Simulation summary

- H interstitial near the SiO2/4H-SiC(11-20) interface, site in a-SiO2 at 2.2 Å from interface no. 1, coordinated by 1 O in the +1 state and by 1 O in the -1 state: HISS (remark: one site in one model; one charge is only metastable; includes a wider rearrangement of the stack; the defect moves or rebonds away from this site; the H stays a proton, with its electrons on the stack's own atoms; its depth differs with its charge; the same calculation in HSE06 missed its lab check) transition level above valence band of 4H-SiC (+1/0) 4.13 eV